beta-Li3Sb(110) slab, slab thickness = 4.6 Å by optB88-vdW (remark: doubtful: it includes the strain energy of another functional's geometry) => surface energy γ 0.60 J/m²
ZrTiO4(001) slab (space group P2/c), slab thickness = 10.2 Å by rigid-ion Morse (force field) => surface energy γ 1.44 J/m²
Zn3STe2(010) slab (space group Cm), slab thickness = 18.9 Å by PBE => surface energy γ 0.22 J/m²
β-Sn (space group I41/amd), (100) surface, 14.5 Å film by LDA => surface energy γ 0.59 J/m² [experimental value: Sn (I41/amd): mean surface energy = 0.685 J/m² (in Sn vapour, wire stretching)]
gamma-CuTi-type ZrAg(110) slab, slab thickness = 4.9 Å by PBEsol => surface energy γ 1.60 J/m²
TiPtGe2 (space group Pmn21), (100) surface, 5.5 Å film by PBE (remark: doubtful: it includes the strain energy of another functional's geometry) => surface energy γ 1.31 J/m²
TiNbS4(010) slab (space group Cmmm), slab thickness = 8.4 Å by PBEsol => surface energy γ 0.37 J/m²
Ga2PAs (space group C2/m), (100) surface, 19.7 Å film by PBE+D3 (remark: doubtful: it includes the strain energy of another functional's geometry) => surface energy γ 1.16 J/m²
TaMoO4(001) slab (space group P2_1/c), slab thickness = 5.0 Å by r2SCAN (remark: doubtful: it includes the strain energy of another functional's geometry) => surface energy γ 1.45 J/m²
hexagonal Na3Sb(0001) slab (space group P6_3/mmc), slab thickness = 9.5 Å by SCAN (remark: doubtful: it includes the strain energy of another functional's geometry) => surface energy γ 0.30 J/m²
monoclinic AlNbO4(100) slab, slab thickness = 17.4 Å by r2SCAN (remark: doubtful: it includes the strain energy of another functional's geometry) => surface energy γ 1.61 J/m²
VMoN2(11-20) slab (space group P6_3/mmc), slab thickness = 6.9 Å by MACE-MPA-0 (machine-learned potential) => surface energy γ 1.90 J/m²
CoNi2Al3(010) slab (space group Cmmm), slab thickness = 6.1 Å by EAM (force field) => surface energy γ 1.28 J/m²
C11b WSi2(101) slab, slab thickness = 6.0 Å by LDA (remark: doubtful: it includes the strain energy of another functional's geometry) => surface energy γ 2.56 J/m²
Zr2TaC3(10-10) slab (space group P-3m1), slab thickness = 8.4 Å by PET-OMat-S (machine-learned potential) => surface energy γ 3.06 J/m²
AgAl(11-20) slab (space group P-6m2), slab thickness = 4.4 Å by EAM (force field) => surface energy γ 1.18 J/m²